Simulation summary

Crystal & Space group & Case & Method & Volume [Å³ per atom] \\
\hline
CoAl$_2$Ge & C2/m, no. 12 & spin-restricted & DFT (r2SCAN) & 14.2 \\